Calculations on Co in dilute solid solution in CHfNb (space group No. 31) with r²SCAN yield an enthalpy of solution of Co of 2.03 eV, a Co solution enthalpy at saturation of 2.43 eV and a Co solute misfit volume ΔV of 9.8 Å3.